CLu₃Tl in Pm-3m, La incorporated on the Lu sublattice, on 1 of 24 sublattice sites
functional: PBEsol
density of states within about 0.4 eV of the Fermi energy: 0.301 states/eV per atom

Ir₃Si₂(11-20) surface in P-3m1, t_film = 7.9 Å
functional: HSE06
calculated band gap: 0.00 eV

HoSe₂Tl in R-3m
functional: PBEsol
net magnetic moment μ: 0.97 Bohr magnetons per atom

fluorite-type PtSn₂(110) surface, t_film = 9.1 Å
functional: r2SCAN
γ_surf: 0.62 J m-2

ClHOTh in R-3m, ultrathin sheet, layer count 1
functional: rVV10
CBM depth below vacuum: 4.12 eV

AlGa₂Hf₂ in P4/mbm, Ti incorporated on the Hf sublattice, on 1 of 16 sublattice sites
functional: MS-PBEl
density of states within about 0.4 eV of the Fermi energy: 0.459 states/eV per atom

AcCdOP in P4/nmm
functional: TASK
calculated band gap: 2.03 eV

At₂Mn in C2/m, neutral Li interstitial defect, 36-atom supercell
functional: PBEsol
remark: doubtful
total magnetization of the cell: 0.009 Bohr magnetons
largest local magnetic moment (spin contribution): 4.690 Bohr magnetons

Ru₂Y₃Zn in P4/mmm
functional: BEEF-vdW
calculated band gap: 0.00 eV

Cr₄HfTa₄Ti₃ in P2/m
functional: PBEsol
ΔHf: 0.04 eV/atom

O₆TaTi₂(001) surface in P4₂/mnm, t_film = 8.9 Å
functional: r2SCAN
CBM depth below vacuum: 3.36 eV

MnMoTa₂(110) surface in P4/mmm, t_film = 4.4 Å
functional: PBEsol+SOC
work function φ: 4.60 eV